VNi7 [No. 225] was studied in r2SCAN (remark: doubtful), where its electronic density of states near the Fermi level (within about 0.2 eV) equals 0.948 states/eV per atom, its spin polarization around the Fermi energy equals -78.89 %, its GH equals 101.0 GPa, its VRH-averaged elastic modulus E equals 262.3 GPa, its stiffness matrix element C11 equals 296.8 GPa and its stiffness matrix element C12 equals 177.8 GPa. In3GeN [No. 221] (under 12 GPa) was studied in PBEsol, where its electronic density of states near the Fermi level (within about 0.2 eV) equals 0.197 states/eV per atom. MoIr3 [No. 194] (-1.5% (0001) biaxial strain) was studied in BLYP (remark: doubtful: the average over energy may be far from the value at the Fermi level itself, and can even change the other way), where its electronic density of states near the Fermi level (within about 0.2 eV) equals 0.620 states/eV per atom. CoRh4 [No. 87] was studied in optB88-vdW, where its electronic density of states near the Fermi level (within about 0.2 eV) equals 1.426 states/eV per atom, its spin polarization around the Fermi energy equals -2.30 % and its highest spin magnetic moment among all atomic sites equals 1.509 Bohr magnetons.